Simulation summary

We ran DFT-HSE06 on F_{O}-Y_{Hf} in ordered Hf0.5Zr0.5O2 (#7) (polar orthorhombic phase, Hf and Zr in alternate (001) planes, charge -1, spin 1/2, on the O site with 1 Hf and 2 Zr at a mean 2.11 Å, about C1 symmetry, nucleus: Zr with 7 O at 2.07 to 2.21 Å, 3.31 Å from the atom with the most spin) (remark: hardly checked against measurements for such a metal; this charge is never the stable one; the orbital term is left out, and may be large; the isotropic part lacks core polarization) and found that its ⁹¹Zr anisotropic hyperfine coupling constant b (A∥ = a + 2b) is -3.33 MHz. We ran r2SCAN+rVV10 on the band of the antisymmetric B-Cl stretch of Cl bonded to B (one mode per cell) at the reacting site after the step BCl3(g) → BCl2* + Cl* (at two bonded surface atoms (bare Si and bare Si)) on otherwise H-covered Si(110) (1.3 nm² cell) (remark: not checked against measurements; the product may have lower forms) and found that its per-cell infrared absorption intensity for light polarized normal to the surface is 1.2 km/mol. We ran ωB97X-D3(BJ) on the gas-phase abstraction pathway from SiBr4 + GeH3 to SiBr3 + GeH3Br and found that its new Ge–Br bond length in the second product is 2.30 Å, its Mayer bond order of the second product's new germanium–bromine bond is 1.01 and its Hirshfeld charge at the Ge center of the second product is 0.30 e. When the reaction Si-H + HCl → Si-Cl + H2 of one molecule with one Si-H bond in hydrogenated amorphous silicon carbonitride (a-SiCN:H, 21 at.% H, Si46N32C26H28 cell) (at one 1.49 Å bond picked for a low transition state, with the attacked Si bonded to 1 H and 3 C, and the leaving H to 1 Si) is calculated with r2SCAN+rVV10 (remark: barely checked against measurements; the glass is a bond-switching model; this glass's gap and easiest reactions may be those of defects; probably about 0.2 eV too low, to judge by coupled cluster on molecules), the ETS (vs. free gas + empty glass) is 0.75 eV and the energy barrier relative to the most stable pre-reaction complex at the bond is 1.00 eV. When an S atom (bonded to 2 H, and to Hf of the surface) of intact adsorbed H2S on fluorinated monoclinic HfO2(-111) surface (18.3 F/nm²) (coverage 0.76 per nm²) is calculated with HSE06 ΔSCF on r2SCAN+rVV10 geometries (remark: not checked against measurements; the surface is metastable, as it has a lower form; a bond of the surface opens), the S 2p3/2 chemical shift referenced to the sulfur atom bonded to 2 H in the free H2S molecule is 0.36 eV. We ran DFT-r2SCAN on an O vacancy near the interface of SiO2 on the polar faces of Al0.25Ga0.75N (5.9 Å into the amorphous SiO2 from interface 1, the metal face, (0001), of Al0.25Ga0.75N against SiO2, total charge 0, reaction: among the atoms of Si-Si + a free H atom, a step that forms Si-H) (remark: one path at one site in one model; a more direct path may be much lower; a doubtful saddle; no saddle lies above both ends; not checked against measurements) and found that its energy of the transition state relative to the neutral site alone and a free H atom is -0.05 eV. When the reaction Si-O-H* + SiCl4 → Si-O-SiCl3* + HCl (next cycle's ligand exchange; following O-H* + SiCl4 → O-SiCl3* + HCl and then O-SiCl3* + H2O → O-SiCl2(OH)* + HCl and then O-SiCl2(OH)* + H2O → O-SiCl(OH)2* + HCl and then O-SiCl(OH)2* + H2O → O-Si(OH)3* + HCl; the grafted Si is bonded to one O of the surface) on hydroxylated α-cristobalite SiO2(101) (single silanols, 4.9 OH/nm²) (1.63 nm² cell) is calculated with HSE06-D3(BJ)//r2SCAN+rVV10, the calculated HOMO–LUMO gap of the thin slab before reaction (including surface states) is 7.65 eV, the E_HOMO − E_vac of the slab before the reaction step is -8.90 eV, the position of the initial slab's lowest empty electronic state relative to E_vac is -1.25 eV, the calculated E_gap (thin slab, incl. surface states, TS) is 6.27 eV, the calculated HOMO–LUMO gap of the thin slab after reaction (including surface states, any gaseous by-product removed) is 7.57 eV and the vacuum-referenced highest occupied level of the reacted slab once any volatile product has desorbed is -9.20 eV. When O_i near the a-SiO2/a-InGaZnO4 interface (4.7 Å into the amorphous InGaZnO4 from interface 1, bonded to 1 Ga + 1 In + 1 O at charge +2, bonded to 2 Ga + 2 In at charge -2) is calculated with DFT-HSE06 (remark: one site in one model; the glass itself may hold the carrier; includes a wider rearrangement of the stack; the defect moves or rebonds away from this site; not converged with the cell's size; this method missed its lab check; includes rebonding), the 1D configuration coordinate offset ΔQ, charge states 0/-2 is 22.5 amu^½ Å. When a Mo vacancy near the interface of amorphous HfO2 on monolayer MoS2 (3.1 Å into the monolayer MoS2 from interface 2, at a site bonded to 6 S, Fermi level at the VBM of monolayer MoS2, against bcc Mo) is calculated with r2SCAN+rVV10 (remark: one site in one model; the carrier is trapped on other atoms nearby; not converged with the cell's size; not checked against measurements), the defect formation energy in charge state +1 is 6.70 eV, the defect formation energy in charge state -2 is 9.40 eV and the defect formation energy in charge state -3 is 11.04 eV. We ran binary-encounter-Bethe (BEB) theory on G0W0 levels//ωB97X-D3(BJ) on gaseous GaMe(OSiH3) (name: methyl(siloxo)gallium) (remark: not checked against measurements) and found that its electron-impact ionization rate constant (Maxwellian EEDF, Te = 2 eV) is 4e-16 m³/s, its electron-impact ionization rate constant (Maxwellian EEDF, Te = 3 eV) is 2.9e-15 m³/s, its electron-impact ionization rate constant (Maxwellian EEDF, Te = 5 eV) is 1.8e-14 m³/s and its electron-impact ionization rate constant (Maxwellian EEDF, Te = 10 eV) is 8.9e-14 m³/s. We ran HSE06 band edges on the r2SCAN+rVV10 line-up on a tetragonal P4mm PbZr0.5Ti0.5O3(001) slab between two TiN(001) contacts held at the same potential (17 cation planes thick, ending in (Zr,Ti)O2, ordered alloy, rock-salt TiN strained to fit the film, abrupt single-domain model) (remark: this method missed its lab check; the electrode is strained by up to 5.5%; carriers spilled into the film in r2SCAN+rVV10, so barriers and fields reflect a pinned band edge, not the interface) and found that its electron injection barrier at the electrode from which the polarization points away is 0.51 eV, its electron injection barrier at the electrode to which the polarization points is -0.06 eV, its φBp at the interface where P points from the electrode into the film is 3.02 eV and its p-type SBH (polarization into the interface) is 3.59 eV. We ran DFT-PBEsol on tetragonal (P42/nmc) ZrO2 with Sr on 6.25% of the cation sites and Ta on 12.5% of the cation sites (stress-free, one quasi-random Zr26Ta4Sr2O64 cell) (remark: not checked against measurements; the tetragonal cell is distorted, and is tetragonal only on average) and found that its shortest cell edge in the pseudocubic setting is 5.089 Å, its pseudocubic lattice parameter bpc, with apc ≤ bpc ≤ cpc is 5.112 Å and its longest pseudocubic lattice parameter is 5.300 Å. We ran HISS on near-interface V_O for SiO2 on the polar c-plane faces of 4H-SiC (3.5 Å into the amorphous SiO2 from interface 1, the Si face, (0001), of 4H-SiC against SiO2, total charge 0, reaction: Si-Si + NH3 → Si-NH2 + H-Si) (remark: one path at one site in one model; the bonds that change differ from those named; not checked against measurements) and found that its energy difference between final and initial states, E_f − Ei is -0.59 eV. We ran TASK on P on Ge's site with added H near the interface of GeO2 on Ge(001) (3.6 Å into the Ge from interface 1) (remark: one site in one model; one charge is only metastable; the passivant doesn't stay bonded at the defect; the same calculation in HSE06 missed its lab check) and found that its (0/-1) charge transition level above the Ge VBM is 0.86 eV and its (0/-2) charge transition level above the Ge VBM is 0.74 eV. We ran DFT-r2SCAN on Hf_{Zr}-Si_{Zr} in monoclinic zirconium dioxide (#14) (charge -1, C1 symmetry, local vibrational mode: the highest of 2, mainly a stretch of O-Si) and found that its fractional contribution to the kinetic energy of the mode from one oxygen atom located 1.66 Å from the defect silicon is 0.67, its fraction of the mode's kinetic energy localized on the defect's Si atom is 0.18 and its fractional contribution to the kinetic energy of the mode from one oxygen atom located 1.69 Å from the defect silicon is 0.07. When an O atom (bonded to 2 Ga and 1 Zn; 3.03 Å from the defect) at an O vacancy (charge +2; the missing O was bonded to 2 Ga and 1 Zn; nearest metals Ga at 1.9 Å, Zn at 2.3 Å, Ga at 2.6 Å, Zn at 3.2 Å and Zn at 3.2 Å) in amorphous In-Ga-Zn oxide (In:Ga:Zn = 1:2:1) is calculated with DFT-r2SCAN (remark: such values missed their lab check; a learned potential made the glass), the ¹⁷O quadrupolar coupling constant C_Q is 6.11 MHz and the asymmetry parameter η of the electric field gradient tensor is 0.08.